1. Lu$_{4}$SnCN$_{2}$ (P3m1, #156): phonons alone in PBEsol, at 300 K mean free path of electrons at 300 K 7.1 nm